Calculated properties

trigonal W(N3)6 (No. 147)
functional: the Bethe-Salpeter equation for an X-ray absorption spectrum (on r²SCAN's bands)
remark: at one of N's 6 sites
BSE absorption cross-section at the first N K-edge peak: 5.82 Mb